DFT results

Formula	Case	Theory	Ground-state QTAIM charge of Ti [e]	Q_Bader of Ti (final state, incl. core-hole charge) [e]
pristine TiN(100)	surface Ti atom (bonded to 5 N, and to Cl of the adsorbate; 0.1 Å below the adsorbate-free surface's top heavy atom; one of 4 alike) beside intact adsorbed HfCl4, coverage 0.86 per nm²	r2SCAN on r2SCAN+rVV10 geometries	1.80	1.42